Calculated properties

Formula  Space group  System  Method  Result
orthorhombic Sr6IrRh  Amm2  neutral strontium vacancy (VSr) (site 4 of 4), calculated in a cell of 24 atoms  HSE06  DOS near EF (about ±0.4 eV) 0.487 states/eV per atom
hexagonal MoNi2  P6/mmm  -  PBEsol  DOS near EF (about ±0.4 eV) 1.128 states/eV per atom
ScNi4Ga  F-43m  neutral Ga vacancy, 24-atom cell  LDA  DOS near EF (about ±0.4 eV) 0.784 states/eV per atom
rhombohedral TiMoC2  R3m  silicon replacing carbon (SiC) (site 2 of 2), 12.5% Si doping  HSE06  DOS near EF (about ±0.4 eV) 0.089 states/eV per atom
rhombohedral MgIn2VO6  R3  neutral magnesium antisite on the indium site (Mg_In) (site 2 of 2), calculated in a cell of 40 atoms  LDA  DOS near EF (about ±0.4 eV) 0.323 states/eV per atom; spin polarization near the Fermi level 82.67 %; total spin magnetic moment of the cell 3 μB; maximum spin magnetic moment on a single atom 0.803 μB
tetragonal Y2Ir4CoSi3  P-4m2  silver replacing iridium (AgIr) (site 1 of 3), 1 in every 16 substituted  r²SCAN+rVV10  DOS near EF (about ±0.4 eV) 0.483 states/eV per atom; spin polarization near the Fermi level 0.24 %; total spin magnetic moment of the cell 7.821 μB; maximum spin magnetic moment on a single atom 2.012 μB
cubic CuGa4AlO8  F-43m  -  MS-B86bl  DOS near EF (about ±0.4 eV) 0.489 states/eV per atom
orthorhombic NiZnGa  Pmmm  neutral nickel vacancy (VNi), calculated in a cell of 36 atoms  PBEsol  DOS near EF (about ±0.4 eV) 0.378 states/eV per atom
monoclinic CaZnAl  C2/m  gold replacing zinc (AuZn), 1 in every 12 substituted  HSE06  DOS near EF (about ±0.4 eV) 0.397 states/eV per atom
tetragonal Rh2AgZn3  P4/mmm  -  TM  DOS near EF (about ±0.4 eV) 0.305 states/eV per atom
ZrIr2  I41/amd  Nb substituting for Zr, 1 in 8  HSE06  DOS near EF (about ±0.4 eV) 0.403 states/eV per atom
orthorhombic Mn2Au3  Fmmm  neutral gold vacancy (VAu) (10-fold site), calculated in a cell of 30 atoms  r²SCAN  DOS near EF (about ±0.4 eV) 0.396 states/eV per atom; total spin magnetic moment of the cell 0.000 μB; maximum spin magnetic moment on a single atom 4.154 μB